DFT results

| Formula | Space group | Theory | Result |
|---|---|---|---|
| Cs3Tl2Br9 | #164 | r²SCAN+rVV10 | Vzz(Tl) 12.5 ×10²¹ V/m²; η of the EFG at Tl 0.00 |
| Hf2ZrCu | P4/mmm | r2SCAN | Vzz(Hf) 4.03 ×10²¹ V/m²; η of the EFG at Hf 0.00; Hf quadrupolar coupling constant CQ (absolute value) 329 MHz; highest NQR transition frequency for Hf 70.4 MHz; Vzz(Zr) -4.08 ×10²¹ V/m²; η of the EFG at Zr 0.00 |
| Rb3Sc3HfSe8 | #166 | r²SCAN+rVV10 | Vzz(Rb) -6.84 ×10²¹ V/m²; η of the EFG at Rb 0.54; Rb quadrupolar coupling constant CQ (absolute value) 22.1 MHz; highest NQR transition frequency for Rb 11.6 MHz; Vzz(Sc) -0.40 ×10²¹ V/m²; η of the EFG at Sc 0.32 |
| RbAgCoBr5 | #15 | r²SCAN+U+rVV10 | Vzz(Rb) 2.53 ×10²¹ V/m²; η of the EFG at Rb 0.20; Rb quadrupolar coupling constant CQ (absolute value) 8.16 MHz; highest NQR transition frequency for Rb 4.11 MHz; Vzz(Ag) -4.19 ×10²¹ V/m²; η of the EFG at Ag 0.60 |
| Ba5In2Ge | #140 | r2SCAN | Vzz(In) -7.86 ×10²¹ V/m²; η of the EFG at In 0.25; In quadrupolar coupling constant CQ (absolute value) 147 MHz; highest NQR transition frequency for In 24.3 MHz; Vzz(Ge) 2.13 ×10²¹ V/m²; η of the EFG at Ge 0.00 |
| ScHf3Mo8 | R3m | r2SCAN | Vzz(Sc) 0.05 ×10²¹ V/m²; η of the EFG at Sc 0.00; Sc quadrupolar coupling constant CQ (absolute value) 0.241 MHz; highest NQR transition frequency for Sc 0.052 MHz |
| La8Ti | #139 | r2SCAN | Vzz(Ti) 0.01 ×10²¹ V/m² |
| Sr2P2Se6 | #14 | r²SCAN+rVV10 | Vzz(Sr) -1.74 ×10²¹ V/m²; η of the EFG at Sr 0.45; Sr quadrupolar coupling constant CQ (absolute value) 12.8 MHz; highest NQR transition frequency for Sr 2.10 MHz; Vzz(P) 0.38 ×10²¹ V/m²; η of the EFG at P 0.89 |
| CsAgYBr6 | C2 | r²SCAN+rVV10 | Vzz(Y) -4.14 ×10²¹ V/m²; η of the EFG at Y 0.12 |
| Ba4Pd3Si | #25 | r2SCAN | Vzz(Si) 1.44 ×10²¹ V/m²; η of the EFG at Si 0.24 |
| Ba8Rh3Se | R-3m | r²SCAN+rVV10 | Vzz(Rh) -5.09 ×10²¹ V/m²; η of the EFG at Rh 0.64; Vzz(Se) 3.70 ×10²¹ V/m²; η of the EFG at Se 0.00 |
| Zr4CuZn | I422 | r2SCAN | Vzz(Zr) 8.07 ×10²¹ V/m²; η of the EFG at Zr 1; Zr quadrupolar coupling constant CQ (absolute value) 34.3 MHz; highest NQR transition frequency for Zr 9.09 MHz; Vzz(Cu) 3.21 ×10²¹ V/m²; η of the EFG at Cu 0.00 |
| Cs2PdI2Cl4 | I4/mmm | r²SCAN+rVV10 | Vzz(Cs) 3.53 ×10²¹ V/m²; η of the EFG at Cs 0.00; Cs quadrupolar coupling constant CQ (absolute value) 0.293 MHz; highest NQR transition frequency for Cs 0.063 MHz; Vzz(I) 122 ×10²¹ V/m²; η of the EFG at I 0.00 |
| Nb9Ni4Si | #140 | r2SCAN | Vzz(Si) 4.01 ×10²¹ V/m²; η of the EFG at Si 0.00 |
| Ti2CuZn6 | #65 | r2SCAN | Vzz(Ti) -3.12 ×10²¹ V/m²; η of the EFG at Ti 0.87; Ti quadrupolar coupling constant CQ (absolute value) 18.6 MHz; highest NQR transition frequency for Ti 3.66 MHz; Vzz(Cu) -0.74 ×10²¹ V/m²; η of the EFG at Cu 0.54 |
| Ti4C2ON | #166 | r2SCAN | Vzz(C) 0.14 ×10²¹ V/m²; η of the EFG at C 0.00; Vzz(O) -0.34 ×10²¹ V/m²; η of the EFG at O 0.00; O quadrupolar coupling constant CQ (absolute value) 0.209 MHz; highest NQR transition frequency for O 0.063 MHz |
| RbBeCmF6 | #11 | r2SCAN | Vzz(Rb) 1.53 ×10²¹ V/m²; η of the EFG at Rb 0.44; Rb quadrupolar coupling constant CQ (absolute value) 4.95 MHz; highest NQR transition frequency for Rb 2.55 MHz; Vzz(Be) -0.059 ×10²¹ V/m²; η of the EFG at Be 0.90 |
| Cs3ZnI5 | #62 | r²SCAN+rVV10 | Vzz(Zn) 0.93 ×10²¹ V/m²; η of the EFG at Zn 0.42; Zn quadrupolar coupling constant CQ (absolute value) 2.76 MHz; highest NQR transition frequency for Zn 0.802 MHz |
| MgAlVS4 | #74 | r2SCAN | Vzz(Mg) 0.58 ×10²¹ V/m²; η of the EFG at Mg 0.30; Mg quadrupolar coupling constant CQ (absolute value) 2.78 MHz; highest NQR transition frequency for Mg 0.821 MHz; Vzz(Al) 0.75 ×10²¹ V/m²; η of the EFG at Al 0.49 |
| Ba2ZnGa4Ge3 | #115 | r2SCAN | Vzz(Ba) -1.92 ×10²¹ V/m²; η of the EFG at Ba 0.96; Ba quadrupolar coupling constant CQ (absolute value) 11.0 MHz; highest NQR transition frequency for Ba 6.29 MHz; Vzz(Zn) -3.57 ×10²¹ V/m²; η of the EFG at Zn 0.00 |
| Sc8PSe4S3 | #166 | r2SCAN | Vzz(P) -0.17 ×10²¹ V/m²; η of the EFG at P 0.00; Vzz(S) 0.52 ×10²¹ V/m²; η of the EFG at S 0.78; S quadrupolar coupling constant CQ (absolute value) 0.877 MHz; highest NQR transition frequency for S 0.481 MHz |
| Mo2AsS2 | #11 | r2SCAN | Vzz(As) 15.2 ×10²¹ V/m²; η of the EFG at As 0.58; As quadrupolar coupling constant CQ (absolute value) 115 MHz; highest NQR transition frequency for As 60.5 MHz |
| RbTlHfS3 | #11 | r²SCAN+rVV10 | Vzz(Hf) 5.23 ×10²¹ V/m²; η of the EFG at Hf 0.85; Hf quadrupolar coupling constant CQ (absolute value) 426 MHz; highest NQR transition frequency for Hf 84.2 MHz |
| YTiAs | #139 | r2SCAN | Vzz(Y) -2.38 ×10²¹ V/m²; η of the EFG at Y 0.00; Vzz(Ti) -3.45 ×10²¹ V/m²; η of the EFG at Ti 0.21; Ti quadrupolar coupling constant CQ (absolute value) 20.6 MHz; highest NQR transition frequency for Ti 4.40 MHz |
| SrLa4ON4 | #87 | r2SCAN | Vzz(N) 0.50 ×10²¹ V/m²; η of the EFG at N 0.02; N quadrupolar coupling constant CQ (absolute value) 0.246 MHz; highest NQR transition frequency for N 0.186 MHz |
| La4SiAs2 | I-42d | r²SCAN+rVV10 | Vzz(La) -7.00 ×10²¹ V/m²; η of the EFG at La 0.24; La quadrupolar coupling constant CQ (absolute value) 34.9 MHz; highest NQR transition frequency for La 7.43 MHz; Vzz(Si) 1.15 ×10²¹ V/m²; η of the EFG at Si 0.00 |
| RbAuPSe2S | #12 | r²SCAN+rVV10 | Vzz(Rb) 1.18 ×10²¹ V/m²; η of the EFG at Rb 0.14; Rb quadrupolar coupling constant CQ (absolute value) 3.81 MHz; highest NQR transition frequency for Rb 1.91 MHz; Vzz(P) -2.03 ×10²¹ V/m²; η of the EFG at P 0.23 |
| niobium arsenide | #194 | r2SCAN | Vzz(Nb) -2.40 ×10²¹ V/m²; η of the EFG at Nb 0.00; Nb quadrupolar coupling constant CQ (absolute value) 18.5 MHz; highest NQR transition frequency for Nb 3.09 MHz; Vzz(As) -2.23 ×10²¹ V/m²; η of the EFG at As 0.00 |
| Sc3Ru3As2P | P-62m | r2SCAN | Vzz(Sc) -1.23 ×10²¹ V/m²; η of the EFG at Sc 0.69; Sc quadrupolar coupling constant CQ (absolute value) 6.52 MHz; highest NQR transition frequency for Sc 1.33 MHz; Vzz(Ru) 0.92 ×10²¹ V/m²; η of the EFG at Ru 0.12 |
| Ca2Zn3Ga | #69 | r2SCAN | Vzz(Ga) 9.10 ×10²¹ V/m²; η of the EFG at Ga 0.01; Ga quadrupolar coupling constant CQ (absolute value) 37.6 MHz; highest NQR transition frequency for Ga 18.8 MHz |
| RhCu2Zn | I-4m2 | r2SCAN | Vzz(Rh) 2.57 ×10²¹ V/m²; η of the EFG at Rh 0.00; Vzz(Zn) -1.47 ×10²¹ V/m²; η of the EFG at Zn 0.00; Zn quadrupolar coupling constant CQ (absolute value) 4.34 MHz; highest NQR transition frequency for Zn 1.30 MHz |
| Ba3In2 | #96 | r2SCAN | Vzz(In) 4.77 ×10²¹ V/m²; η of the EFG at In 0.88; In quadrupolar coupling constant CQ (absolute value) 89.0 MHz; highest NQR transition frequency for In 13.9 MHz |